| Compound | Symmetry | Case | Method | Lowest optical phonon at the zone centre (negative if imaginary) [cm⁻¹] |
|---|---|---|---|---|
| Sc2HfN | Immm, no. 71 | +2.4% biaxial strain parallel to (001), zero out-of-plane strain | DFT (PBEsol) | 146.1 |
| ZrGa2 | P6/mmm, no. 191 | under +1.5% shear between [0001] and [11-20] | hybrid DFT (HSE06) | 13.03 |
| Tl2Ga2S3Te | P3m1 | at 0.5 GPa | MACE-MPA-0+D3(BJ) (machine-learned potential) | 16.14 |
| CaPdAg4 | F-43m, no. 216 | - | PET-OMAD-S (machine-learned potential) | 28.44 |